Within harmonic transition-state theory on r2SCAN+rVV10//rev-vdW-DF2, the reaction Al(N(CH3)2)3* → Al(N(CH3)2)2* + N(CH3)2* on Al/Ni-terminated NiAl(110) precovered with 3.0 (Cp) per nm² (1.64 nm² cell) (remark: the same calculation in rev-vdW-DF2 missed its lab check on clean surfaces' barriers; the layer rearranges into a higher form than its reference, and a lower one may exist; may be too fast, as any rise to the separated fragments isn't counted) is found to have a base-10 logarithm of the forward reaction rate constant in s⁻¹ at 200 °C of -6.7, a base-10 logarithm of the forward reaction rate constant in s⁻¹ at 300 °C of -3.9, a base-10 logarithm of the forward reaction rate constant in s⁻¹ at 400 °C of -1.8 and a log10 of the reactive uptake coefficient at 300 °C, excluding site blocking by the layer of -13.7.
Within LAK on r2SCAN geometries, an O atom (bonded to 1 In, 1 Ga and 1 Zn; 3.62 Å from the defect) at an O vacancy (charge +2; the missing O was bonded to 2 In and 1 Zn; nearest metals Zn at 2.2 Å, In at 2.3 Å, In at 2.4 Å, Zn at 2.7 Å and In at 3.0 Å) in amorphous In-Ga-Zn oxide (In:Ga:Zn = 3:1:2) (remark: such values missed their lab check; a learned potential made the glass; includes a lasting rearrangement of the glass) is found to have a C_Q (e²qQ/h) of ¹⁷O of 4.86 MHz.